Crystal & Symmetry & Case & Functional & Remark & Result \\
\hline
surface reaction CH$_3$N(C)CH$_2$CCH$_2$* + O* ⟶ CH$_3$N(C)CH$_2$CCH* + OH* on the Ni(111) slab & - & - & r²SCAN+rVV10//rev-vdW-DF2 & not checked against measurements & reaction energy with each species adsorbed separately -0.72 eV \\
amorphous SiO$_2$ surface with 4.1 OH nm⁻² & - & etch step (*O)2SiF2 + HF(g) → (*O)SiF3 + *OH (HF breaking the Si-O back bond, with a neighbouring group of the surface as the proton's relay; once the site has reacted with 1 HF), initial bond lengths at one Si site: Si–F 1.57 and 1.57 Å, Si–O 1.61 and 1.61 Å, cell area 1.45 nm² & transition-state theory on RPBE//r²SCAN+rVV10 & r2SCAN+rVV10 missed its lab check on barriers; a higher saddle may lie on the way; one patch of a glass that a learned potential made; one site of one small amorphous model; the surface is metastable, as it has a lower form & log10 of the rate of passing over the activation barrier in s⁻¹ per available site, gas reactant at 1 Torr, 250 °C -14.1; log10 of the rate of passing over the activation barrier in s⁻¹ per available site, gas reactant at 1 Torr, 600 °C -7.8; log10 of the unimolecular rate constant in s⁻¹ at 25 °C, adsorbed state to transition state -22.2; log10 of the unimolecular rate constant in s⁻¹ at 250 °C, adsorbed state to transition state -7.9; log10 of the unimolecular rate constant in s⁻¹ at 600 °C, adsorbed state to transition state -0.3 \\
the reaction Mo((CH3)3CN)2* → Mo(CH3C(CH2)(CH3)N)((CH3)3CN)* + H* on Si-terminated tetragonal MoSi2(112) & - & - & rev-vdW-DF2 & - & stretched C-H bond length in the TS geometry (bond breaking) 1.51 angstrom; magnitude of the imaginary frequency at the transition state in the rigid-slab approximation 1327 cm-1; net QTAIM charge on the adsorbate in the transition state -1.16 e; ZPE correction to E$_a$,fwd -0.17 eV \\
monoclinic Al1 Cu1 & C2/m & copper vacancy (V$_{\mathrm{Cu}}$), lattice parameter β = 125 deg & RPBE & the same calculation in r2SCAN missed its lab check on diffusion in compounds & E$_m$ (∥ a) 1.16 eV; total activation enthalpy of diffusion along [100], ΔH$_f$ + ΔH$_m$, at stoichiometry and 300 °C 1.48 eV; migration energy along the b axis 1.16 eV; E$_f$ + E$_m$ for diffusion along [010], stoichiometric crystal at 300 °C 1.48 eV \\
gas-phase dissociation Rh(Me-amd)(C2H4)2⁻ → Rh(Me-amd)(C2H4)⁻ + C2H4 & - & Me-amd: N,N'-dimethylacetamidinato & ωB97M-V//ωB97X-D3(BJ) & not checked against measurements & ΔE of dissociation at 0 K 0.89 eV \\
amorphous phase of In-Ga-Zn-O with 1:3:6 cation stoichiometry & - & O atom (neighbours Ga at 1.89 Å (which has 5 O), Ga at 1.90 Å (3 O), In at 2.16 Å (6 O), Zn at 2.32 Å (5 O); 3.0 Å from the defect) at an O vacancy holding one H (charge 0; as H on metal; the missing O was bonded to 1 Ga and 2 Zn; nearest metals Ga at 1.7 Å, Zn at 1.8 Å, Zn at 2.2 Å, Zn at 2.6 Å and Ga at 3.2 Å) & LAK on r²SCAN geometries & a learned potential made the glass; this form is never the stable one in HSE06 & l = 0 component of the spin population in the atom's PAW augmentation sphere 0.004 electrons; p spin population ρ$_p$ inside the atom's PAW sphere 0.034 electrons \\
surface reaction CH$_3$C(CH)O* + O* ⟶ CH$_3$C(C)O* + OH* on the Ru(10$\bar{1}$5) slab & - & - & rev-vdW-DF2 & this method missed its lab check & activation barrier with respect to the separately adsorbed reactants 1.26 eV \\
an As dangling bond (backed by one As, one Ga and one In) with O in place of the As near the interface of Al2O3 on As-terminated In0.5Ga0.5As(001) & - & 0.9 Å into the In0.5Ga0.5As from interface 1, the upper As-terminated (001) face of In0.5Ga0.5As against Al2O3 & HSE06 & one site in one model; includes a wider rearrangement of the stack; this method missed its lab check & (0/-2) charge transition level above the VBM of In$_{0.5}$Ga$_{0.5}$As 0.19 eV \\
substrate-free alpha-Al$_2$O$_3$ film (R$\bar{3}$c corundum) with (11$\bar{2}$0) orientation and 6 layers of cations & - & hkl in the 4.8 × 4.8 × 13.0 Å cell setting, 1 H$_2$O/36 Å² adsorbed on each face & r²SCAN on r²SCAN+rVV10 geometries & the same calculation in r2SCAN+rVV10 missed its lab check & surface energy γ (mean of both faces, relative to the crystal and free H2O at 0 K) 1.2 J m⁻²; adsorption energy per H$_2$O relative to the bare film (negative if favorable) -2.362 eV \\
wurtzite ZnO & P6$_3$mc & complex of a lithium-for-zinc substitution and the hydrogen interstitial (Li$_{\mathrm{Zn}}$–H$_{\mathrm{i}}$), charge 0, atom: Zn with 4 O at 1.96 to 2.00 Å and 1 Li at 2.61 Å, 2.6 Å from the defect & r²SCAN ΔSCF & such values missed their lab check, which had only other elements & binding-energy shift of the Zn 2p photoemission peak from its position in the defect-free material -0.02 eV; initial-state Zn 2p binding-energy shift with respect to the pristine crystal 0.01 eV; ΔE$_B$(Zn 2p) due to final-state effects (vs. the pristine host) -0.03 eV \\
a free-standing (010) film of 6 cation layers cut from polar orthorhombic (Pca21) ZrO2 & - & polar axis c, at +1.5% biaxial strain, bare & r²SCAN+rVV10 & not checked against measurements; it may have no barrier to the lower form; only metastable & mean cation Bader charge Q$_B$ in cation layer 1 from the surface, averaged over the upper and lower faces 2.58 e; mean cation Bader charge Q$_B$ in cation layer 2 from the surface, averaged over the upper and lower faces 2.67 e; mean cation Bader charge Q$_B$ in cation layer 3 from the surface, averaged over the upper and lower faces 2.68 e \\
gas-phase reaction e + GeCl$_3$(O$_2$CH) → GeCl$_3$ + O$_2$CH⁺ + 2e with rearrangement of the cation & - & - & PBE0-D3(BJ)//ωB97X-D3(BJ) & not checked against measurements & 0 K thermochemical limit for the reaction 11.22 eV \\
zinc-blende InAs & - & gallium-for-indium substitution (Ga$_{\mathrm{In}}$), neutral, defect concentration 1 × 10²⁰ cm⁻³ & HSE06 (partly with r²SCAN force constants) + T-matrix and Boltzmann transport & the same calculation in r2SCAN missed its lab check & phonon thermal conductivity at 200 K 34.9 W/mK; phonon thermal conductivity at 400 K 16.7 W/mK; phonon thermal conductivity at 600 K 10.5 W/mK \\
F on O's site in amorphous In-Ga-Zn oxide (In:Ga:Zn = 1:3:2) & - & at an O site originally bonded to Ga at 1.84 Å, Ga at 1.85 Å, Zn at 1.99 Å & HISS & a learned potential made the glass; not checked against measurements; one site in one model & O-vacancy filling reaction energy vs. ½F$_2$ (q$_{empty}$ = 0, q$_{filled}$ = +1, E$_F$ at CBM, favorable below zero) -3.50 eV; O-vacancy filling reaction energy vs. ½F$_2$ (q$_{empty}$ = +2, q$_{filled}$ = +1, E$_F$ at CBM, favorable below zero) -5.35 eV \\
clean (010) surface of orthorhombic NiSi (Pnma, b < a and b < c) & - & reaction Ru(tmm)(CO)3 → Ru(tmm)(CO)2* + CO* (Ru(tmm)(CO)3 = tricarbonyl(trimethylenemethane)ruthenium) at a full inhibitor layer of (dimethylamino)trimethylsilane (bound by SiMe3(NMe2) → SiC5H14N* + ½ H2; 0.9 per nm²), 1.13 nm² supercell, gas pressure 10 Pa & transition-state theory on r²SCAN+rVV10 & not checked against measurements; the product can fall back, so it assumes a further step that takes 1 s; the slab has a lower form; with estimated vibrations & log10 of the site-normalized net reaction rate in s⁻¹ at 150 °C, with competing channels neglected 4.2; log10 of the site-normalized net reaction rate in s⁻¹ at 250 °C, with competing channels neglected 2.8; log10 of the site-normalized net reaction rate in s⁻¹ at 350 °C, with competing channels neglected -0.2 \\
rutile GeO2 & P42/mnm & Al on Ge's site next to a vacancy of O, charge -1, atom: O with 1 Al at 1.86 Å and 2 Ge at 1.87 to 1.89 Å, 1.9 Å from the defect & r²SCAN ΔSCF & such values missed their lab check & binding-energy shift of the O 1s photoemission peak from its position in the defect-free material -0.52 eV; initial-state O 1s binding-energy shift with respect to the pristine crystal -0.64 eV; ΔE$_B$(O 1s) due to final-state effects (vs. the pristine host) 0.12 eV \\
a-Si$_3$N$_4$ with 4.3 NH$_2$/nm² and 4.3 NH/nm² & - & reaction N-H* + Hf(NMe2)4 → N-Hf(NMe2)3* + HNMe2 (Hf(NMe2)4 = tetrakis(dimethylamido)hafnium) at a full inhibitor layer of acetylacetone (enol) (bound by Hacac + NH2* → C5H7O2* + NH3; 3.4 per nm²), 1.16 nm² supercell, gas pressure 10 Pa & transition-state theory on optB88-vdW//r²SCAN+rVV10 & not checked against measurements; from a constrained structure, not a true saddle; its edge-sharing tetrahedra may be unusually reactive; one patch of a glass that a learned potential made; the final products' energy is unknown; the slab has a lower form; with estimated vibrations & log10 of the site-normalized net reaction rate in s⁻¹ at 150 °C, with competing channels neglected -63.9; log10 of the site-normalized net reaction rate in s⁻¹ at 250 °C, with competing channels neglected -52.9; log10 of the site-normalized net reaction rate in s⁻¹ at 350 °C, with competing channels neglected -45.5 \\
α-AlF3(01-12) at its fivefold site & - & reaction Al* + 3 F* + 2 pyridine(g) → Al vacancy + AlF3(py)2(g) (py = pyridine) at a top Al atom (originally bonded to 5 F), 1.92 nm² cell & HSE06-D3(BJ)//r²SCAN+rVV10 & not checked against measurements & energy of the overall reaction per atom removed 2.50 eV \\
surface reaction NH$_3$* + I* → NH$_2$* + HI* on the Al-terminated Al$_3$Ti(110) surface & - & - & harmonic transition-state theory on optB88-vdW//rev-vdW-DF2 & the same calculation in rev-vdW-DF2 missed its lab check on barriers; a lower minimum lies just before the saddle & log10(k$_f$/s⁻¹) at 200 °C, per site at unit coverages -1.8; log10(k$_f$/s⁻¹) at 300 °C, per site at unit coverages 0.6; log10(k$_f$/s⁻¹) at 400 °C, per site at unit coverages 2.2 \\
aqueous conversion of [Fe(C2H4NO2)(OH)(H2O)3]⁺ (octahedral, sextet, ligand bound by 1 amine N and 1 carboxyl O) to [Fe(C2H4NO2)(OH)(H2O)2]⁺ (square pyramidal, sextet, ligand bound by 1 amine N and 1 carboxyl O) & - & balanced by liquid water; ligand, in any protonation state: glycinate & LC-ωPBE-D3(BJ)/SMD//B3LYP-D4 with no outer waters & not checked against measurements & standard Gibbs energy change at 25 °C 9.6 kJ mol⁻¹ \\
rhombohedral La1 Rh3 & R$\bar{3}$m & relaxed using the r2SCAN functional & r²SCAN + Boltzmann transport with a constant mean free path & not checked against measurements & three-axis-averaged transverse orbital Δρ/ρ(0) at Bℓ = 100 T nm (ℓ the mean free path) 3.0 %; three-axis-averaged transverse orbital Δρ/ρ(0) at Bℓ = 1000 T nm (ℓ the mean free path) 64 %; longitudinal orbital magnetoresistance Δρ/ρ at Bℓ = 100 T nm, averaged over three axes 1.3 %; longitudinal orbital magnetoresistance Δρ/ρ at Bℓ = 1000 T nm, averaged over three axes 22 % \\
the reaction MoBr* → Mo* + Br* on Mo/N-terminated β-Mo2N(001) & - & - & harmonic transition-state theory on r²SCAN+rVV10//rev-vdW-DF2 & the same calculation in rev-vdW-DF2 missed its lab check on barriers & 200 °C forward rate constant, log10(k/s⁻¹) 8.7; 300 °C forward rate constant, log10(k/s⁻¹) 9.4; 400 °C forward rate constant, log10(k/s⁻¹) 9.8; log10 of the reverse rate constant in s⁻¹ at 300 °C, per site at unit coverages 11.6 \\
TaHBr$_4$* → TaBr$_4$* + H* on the Al-terminated Al$_3$Ta(110) surface & - & - & optB88-vdW//rev-vdW-DF2 & the same calculation in rev-vdW-DF2 missed its lab check & activation barrier relative to the adsorbed reactant 0.52 eV \\
diamond (C) & - & magnesium substitutional (Mg$_{\mathrm{C}}$), charge 0, spin 1, about C3v symmetry, nucleus: C with 4 C at 1.48 to 1.56 Å, 1.48 Å from the atom with the most spin, mean of 3 alike & r²SCAN on HSE06 geometries & - & atomic spin population (Voronoi partitioning) 0.000 electrons \\
CH$_3$O* → HCHO* + H* on the Si-terminated TaSi$_2$(10$\bar{1}$2) surface & - & - & optB88-vdW//rev-vdW-DF2 & the same calculation in rev-vdW-DF2 missed its lab check & activation barrier relative to the adsorbed reactant 1.61 eV \\
tetragonal Si2 W1 & I4/mmm & freestanding 0.68-nm-thick (110)-oriented thin film, thickness: 3 atomic layers, top-side adsorbate: ordered Cl at 5.6 atoms/nm², temperature: 300 K, transport direction: [1$\bar{1}$$\bar{1}$], partitioning: atomic-sphere projection & r2SCAN & magnetic here, unlike the bulk, perhaps spuriously & ballistic conductance fraction on the Cl adatoms 6.5 %; proportion of the total ballistic conductance G$_{bal}$ on the W and Si atoms of plane 1 from the top 34.7 %; proportion of the total ballistic conductance G$_{bal}$ on the W and Si atoms of plane 2 from the top 10.5 %; proportion of the total ballistic conductance G$_{bal}$ on the W and Si atoms of plane 3 from the top 48.3 % \\
amorphous phase of In-Ga-Zn-O with 5:1:6 cation stoichiometry & - & O atom (neighbours Ga at 1.85 Å (which has 4 O), Zn at 2.03 Å (4 O), In at 2.12 Å (5 O); 3.22 Å from the defect) at an O vacancy (charge 0; the missing O was bonded to 3 In; nearest metals In at 1.3 Å, In at 2.2 Å, In at 3.0 Å, Zn at 3.3 Å and In at 3.3 Å), 1 eV broadening, energies calibrated against the measured ZnO peak & r²SCAN with a full core hole & not checked against measurements; a learned potential made the glass; includes a lasting rearrangement of the glass & maximum cross-section σ$_{max}$ of the 1st of 4 O K-edge absorption peaks 1.08 Mb; O K-edge XAS intensity at the top of peak 2 of 4 (as a cross section) 0.79 Mb; σ$_{peak}$ (O K-edge XAS, peak 3 of 4) 0.64 Mb; oxygen K-edge X-ray absorption cross section at peak 4 of 4 0.37 Mb \\
a free-standing (100) film of 6 cation layers cut from rutile (P42/mnm) TiO2 & - & 2×2 cell, with 3 HCl taken up on each face per 54 Å² cell & r²SCAN+rVV10 & not checked against measurements; these methods wrongly put other TiO2 phases below rutile & relative energy (bulk P42/mnm rutile plus free HCl at 0 K taken as zero) 74.1 meV per cation \\
triclinic ordered Hf$_{0.5}$Zr$_{0.5}$O$_2$ & P$\bar{1}$ & silicon-for-zirconium substitution (Si$_{\mathrm{Zr}}$), ordered alloy & HSE06 & the carriers may be the host's own; a charge may not be stable & highest thermodynamically stable charge state 4 e \\
SiO$_2$ on pseudomorphic Si$_{0.75}$Ge$_{0.25}$(001) with the in-plane lattice constant of Si & - & Si dangling bond (backed by two Si and one Ge, a model of the Pb1 centre) near the interface, 1.0 Å into the Si0.75Ge0.25 from interface 1, total charge 0, reaction: Si-H + HF → Si-F + H2 & r²SCAN + harmonic transition-state theory & one path at one site in one model; the products have a lower arrangement; only H's modes are counted; no tunnelling; not checked against measurements & kinetic isotope effect on the reverse rate constant, k$_H$/k$_D$, at 125 °C 2.0; kinetic isotope effect on the reverse rate constant, k$_H$/k$_D$, at 400 °C 1.9 \\
atomic Cl adlayer on N/Ti-terminated TiN(100) & - & cell cross-section 1.07 nm^2 & r²SCAN+rVV10//rev-vdW-DF2 & not checked against measurements; a forced packing, past saturation & E$_f$ per adsorbate at 13.0 nm⁻² (average, referenced to Cl$_2$(g)) -1.47 eV; E$_f$ per adsorbate at 14.9 nm⁻² (average, referenced to Cl$_2$(g)) -0.86 eV \\
vacancy on the O sublattice at the 180° ferroelectric domain wall on (010) in polar orthorhombic (Pca2₁) Hf$_{0.5}$Zr$_{0.5}$O$_2$ & - & with the tetragonal pattern reversed and the polar layers in register, which is locally Pbca, cations ordered in planes that alternate along c, at +1% biaxial strain across the polar axis, charge +2, defect at (0.25, 0.75, 0.25) of the non-polar parent's cell, 3-fold O site, one defect per 53 Å² of wall & PBEsol on r²SCAN+rVV10 geometries & not checked against measurements; uncorrected for its images' field, which can attract the wall & defect–domain-wall binding energy (positive = attractive) -0.001 eV; abs(ΔE) between the two domains 0.000 eV \\